Calculated properties

crystal & symmetry & system & method & remark & result \\
\hline
orthorhombic Ga₂STe₂ & Imm2 & - & r²SCAN & - & hole effective mass (harmonic mean over directions) 0.446 m_0 \\
monoclinic Sc₂In₂N₃F₃ & C2 & - & PBEsol & doubtful & hole effective mass (harmonic mean over directions) 2.372 m_0 \\
Ti2P2O9 & P21/c & - & r²SCAN & - & hole effective mass (harmonic mean over directions) 6.266 m_0 \\
monoclinic CsTlIn₂ICl₃ & Cm & - & TASK & doubtful & hole effective mass (harmonic mean over directions) 1.262 m_0 \\
trigonal HfTi₂SnS₈ & P3m1 & at 3 GPa & SCAN+rVV10 & - & hole effective mass (harmonic mean over directions) 0.771 m_0 \\
tetragonal Sc₄In₃N₇ & I4/mmm & biaxial ε_∥ = +1%, (001) plane & PBEsol & - & hole effective mass (harmonic mean over directions) 0.502 m_0; energy relative to the unstrained structure 2.447 meV per atom; half-trace of the in-plane stress tensor (compression negative) 3.424 GPa \\
pseudobrookite-type magnesium dititanate & - & biaxial ε_∥ = -1.6%, (010) plane & PBEsol & - & hole effective mass (harmonic mean over directions) 0.995 m_0; energy relative to the unstrained structure 5.633 meV per atom; half-trace of the in-plane stress tensor (compression negative) -4.783 GPa \\
trigonal ordered Mg₀.₁₂₅Cd₀.₅Zn₀.₃₇₅S & P3m1 & under uniaxial strain of +1.6% in the [0001] direction & GAM & - & hole effective mass (harmonic mean over directions) 0.617 m_0 \\
monoclinic C₂H₁₀BN & P2₁/c & at 3 GPa & PBEsol+D3(BJ) & doubtful & hole effective mass (harmonic mean over directions) 2.720 m_0 \\
C8H10N2 & P21/c & at 2 GPa & r²SCAN & - & hole effective mass (harmonic mean over directions) 1.424 m_0 \\
orthorhombic Rb₂Pt₃S₄ & Fmmm & biaxial ε_∥ = -1%, (001) plane & r²SCAN & - & hole effective mass (harmonic mean over directions) 1.057 m_0 \\
monoclinic Tl₂PbZn₂S₄ & C2/m & in the unit cell of Cs₂PbZn₂S₄ & PBEsol & - & hole effective mass (harmonic mean over directions) 0.844 m_0 \\